Simulation summary

## monoclinic InGaAlBSb₄ (Cm, #8)
PBE+SOC results
remark: doubtful: it includes the strain energy of another functional's geometry
energy of mixing from InGaAl2Sb4 and InGaB2Sb4 in the Cm structure: 34.50 meV/atom